Simulation summary

LiVO2 [C2/m], absolute temperature 300 K by r2SCAN+U → cubic-to-harmonic force ratio in percent at classical thermal displacements 16, four-phonon share of heat-carrying phonon scattering in per cent 10, coherence contribution to lattice thermal conductivity in percent 3
antifluorite Li6CoO4, absolute temperature 600 K by r2SCAN+U → cubic-to-harmonic force ratio in percent at classical thermal displacements 29, four-phonon share of heat-carrying phonon scattering in per cent 13, coherence contribution to lattice thermal conductivity in percent 32